First-principles data

| formula | space group | method | remark | result |
|---|---|---|---|---|
| RbRa27In24OSe19 | Cm, no. 8 | r2SCAN+rVV10 | - | volumetric mass density 6.65 g/cm3; ΔE vs. competing phases 28 meV atom⁻¹; cohesive energy of the solid 3.72 eV/atom; total density of states (TDOS) at EF 0.11 per eV per atom |
| V2SiO4 | Imma | r²SCAN | the magnetic order is undecided | max. atomic moment 2.11 μB; volume magnetization μ0M 0.00 T; E(lowest non-FM order) − E(FM) -392 meV per magnetic atom |
| Zr3C2As2 | P63/mmc | r²SCAN | - | volumetric mass density 6.50 g/cm3; ΔE vs. competing phases 242 meV atom⁻¹; cohesive energy of the solid 6.23 eV/atom; total density of states (TDOS) at EF 0.41 per eV per atom |
| Au2InTe6 | P-31m | r²SCAN | - | formation energy -0.09 eV/atom |
| Bi2Mg15Te12 | R-3 | r2SCAN+rVV10 | - | V/N 32.5 Å^3/atom |
| ThNH | P4/nmm, no. 129 | r²SCAN | - | formation energy -1.42 eV/atom |
| NaLiMgSiTe4 | P21/c, no. 14 | HSE | - | calculated min. direct gap 2.54 eV; calculated electronic band gap Eg with SOC included 2.26 eV; volumetric mass density 3.73 g/cm3; ΔE vs. competing phases 24 meV atom⁻¹ |
| LaPd7 | P63/mmc, no. 194 | r²SCAN | - | shear modulus 38 GPa; tensile modulus 105 GPa |